When the (11-20) surface of Al3NP2 in P3m1 (film thickness 7.2 Å) is calculated with GGA-PBEsol, the calculated lowest direct band-gap energy E_dir is 1.630 eV. When the (010) surface of Sc3Y2N5 in Immm (film thickness 4.7 Å) is calculated with GGA-PBEsol, the calculated lowest direct band-gap energy E_dir is 0.416 eV.